Simulation summary

With PET-OMat-S (machine-learned potential), we obtain for GaAl2AsSb2 in P3m1 a formation energy of -0.22 eV per atom.